First-principles data

* Pb₂GeBr₆ (space group P3̄1m), neutral vacant Pb site, 27-atom cell, from the pure elements: rVV10 (remark: doubtful) formation energy 3.50 eV
* As₂O₃, neutral vacant O site (site 2 of 3) in a sheet, 20-atom cell, O-rich: MACE-MPA-0 (machine-learned potential) formation energy 2.80 eV
* Sn4S5 (space group I4/m), neutral Sn vacancy, 36-atom cell, S-rich: DFT-HSE06 (remark: doubtful: it includes the strain energy of another functional's geometry) formation energy -0.30 eV
* Sc₆In₂N (space group Fm3̄m), neutral interstitial In, 36-atom cell, from the pure elements: MACE-MPA-0 (machine-learned potential) formation energy 2.59 eV
* Rb₂PdF₂Cl₂ (space group Pmm2), neutral vacant F site, 28-atom cell, from the pure elements: SevenNet-0 (machine-learned potential) formation energy 2.79 eV
* GaAlPSb (space group P4̄m2), neutral Al antisite on the Ga site, 32-atom cell, from the pure elements: DFT-PBEsol formation energy -0.17 eV
* Sc₅O₂ (space group P1̄), neutral vacant Sc site (site 3 of 3), 28-atom cell, Sc-rich: DFT-PBEsol formation energy 2.22 eV
* InSe2, neutral In vacancy in a sheet, 24-atom cell, In-rich: MS0 (remark: doubtful: it includes the strain energy of another functional's geometry) formation energy 3.85 eV